Computed values

Calculations on the Y–Zr complex (Y<sub>Hf</sub>–Zr<sub>Hf</sub>) in o-hafnium oxide [Pca2<sub>1</sub>, orthorhombic] (charge 0, spin 1/2, about C1 symmetry, nucleus: O with 3 Hf at 2.05 to 2.15 Å, 2.7 Å from the atom with the most spin) with r2SCAN on HSE06 geometries (remark: the electron may be partly the host's own; in a test radical the isotropic part was over 25% off the all-electron value) yield an isotropic ¹⁷O hyperfine coupling a of -8.46 MHz and an axial ¹⁷O hyperfine coupling b (A∥ = a + 2b) of -9.20 MHz.